Simulation summary

Pb3ZrTi2O9 (Pmm2)
functional: r²SCAN
remark: doubtful
harmonic average of the effective mass of holes over crystal directions: 0.546 m_e

NaMgAs (P4/nmm), -1.5% uniaxial strain along [100], other dimensions held
functional: HSE06
calculated lowest direct band-gap energy E_dir: 1.791 eV

ordered BiSbS1.5Te1.5 (R3m), biaxial ε∥ = +1%, (001) plane
functional: HSE06
calculated lowest direct band-gap energy E_dir: 0.536 eV

Y2CoIn8 (P4/mmm)
functional: r2SCAN+rVV10
V/N: 22.6 Å³ per atom

SbBN2 (P-6m2), in the unit cell of AlBN2
functional: PW91
remark: doubtful
Fermi velocity averaged over the Fermi surface: 4.374 10⁵ m/s

ε-Fe2N-type ditungsten carbide, biaxial ε∥ = -1.5%, (0001) plane
functional: r²SCAN
a-axis lattice constant: 5.155 Å
lattice constant c: 4.825 Å
mass density: 17.03 g/cm3
⟨dNN⟩: 2.090 Å
smallest first-neighbour distance of tungsten: 2.084 Å
longest center-to-vertex distance in the W coordination polyhedron: 2.111 Å
observed: unstrained W2C (β): density = 17.2 g/cm³; unstrained W2C (ε-Fe2N type, P-31m): a = 5.185, c = 4.723 Å (powder, sintered at 1920 K, composition about WC0.43-0.45, neutron diffraction)

tungsten disulfide, atomically thin sheet
functional: PBEsol
a-axis lattice constant: 3.146 Å
⟨dNN⟩: 2.400 Å
distance between the outermost atomic planes: 3.137 Å
smallest first-neighbour distance of sulfur: 2.400 Å
longest center-to-vertex distance in the S coordination polyhedron: 2.400 Å

Ga2AlN3 (P3m1), biaxial ε∥ = +2.4%, (10-10) plane
functional: PET-OMAD-S (machine-learned potential)
V/N: 11.4 Å³ per atom

gallium antimonide, external pressure of 2 GPa
functional: PBE+D3
remark: doubtful: it includes the strain energy of another functional's geometry
H − HWZ: -13.21 meV per atom

SnSi2O6 (C2/c), biaxial ε∥ = -1%, (100) plane
functional: PBEsol
longest center-to-vertex distance in the O coordination polyhedron: 1.679 Å
ε⊥ (normal to the (100) plane): 0.670 %

tungsten disilicide (Fm-3m)
functional: TPSS
density of states N(E) averaged over approximately EF ± 0.2 eV: 0.829 states/eV per atom

ZnGePSb (I2_12_12_1)
functional: SevenNet-l3i5 (machine-learned potential)
Hill shear modulus: 20.51 GPa
Hill-averaged Young's modulus: 54.71 GPa

Pb2AlNbO6 (Pmm2)
functional: r²SCAN
formation energy per atom: -2.40 eV atom⁻¹

RuCuAl2 (P4/mmm)
functional: LDA
density of states N(E) averaged over approximately EF ± 0.2 eV: 0.301 states/eV per atom
Fermi velocity averaged over the Fermi surface: 6.525 10⁵ m/s

CaSc2Si2O8 (P-3c1), biaxial ε∥ = -2.4%, (0001) plane
functional: PET-OMat-S (machine-learned potential)
E_strained − E_unstrained: 6.537 meV per atom
half-trace of the in-plane stress tensor (compression negative): -2.940 GPa

CaAgCoAs2 (I-4m2), biaxial ε∥ = -2.25%, (110) plane
functional: PET-OMat-S (machine-learned potential)
remark: not the ground state
E_strained − E_unstrained: 4.860 meV per atom
half-trace of the in-plane stress tensor (compression negative): -1.745 GPa